DFT results

Ir-Cu-Al compound IrCuAl$_{6}$ (P-6m2, #187)
functional: MACE-MPA-0 (machine-learned potential)
ΔE$_{f}$: -0.30 eV/atom

MgCdSSe (R3m, #160)
functional: DFT-LDA
ΔE$_{f}$: -1.04 eV/atom

MgHg$_{2}$ZnSe$_{4}$ (magnesium mercury zinc selenide) (Pmm2, #25)
functional: DFT (PBE)
remark: doubtful: it includes the strain energy of another functional's geometry
ΔE$_{f}$: -0.59 eV/atom

HFeO$_{2}$ (Pmn2$_{1}$, #31)
functional: DFT-LDA
ΔE$_{f}$: -1.55 eV/atom
experimental value: HFeO2 (goethite (α), Pnma): formation enthalpy = -559.3 kJ/mol, or -1.449 eV/atom (298 K)